DFT-PBEsol predicts that Ta4ZrRh in P4/mmm has a density of states within about 0.2 eV of the Fermi level of 0.964 states/eV per atom, a Drude plasma energy (mean over directions) of 5.300 eV, a Drude plasma energy (in the basal plane) of 5.749 eV, a Drude plasma energy (along c) of 4.262 eV, a resistivity times mean free path, ρλ (mean over directions) of 8.313 10⁻¹⁶ Ω m² and a resistivity times mean free path, ρλ (in the basal plane) of 7.258 10⁻¹⁶ Ω m².